Simulation summary

PET-OMAD-S (machine-learned potential) predicts that orthorhombic MoC (Cmcm, #63) (pressurized to 8 GPa) (remark: without LO-TO splitting) has a highest optical phonon frequency at Γ of 579 cm-1.